gaseous Ru(CO)3(OH2)⁺ (doublet, cation of: aquatricarbonylruthenium) was studied in ωB97X-D3(BJ), where its largest C-Ru-O angle equals 180 degrees.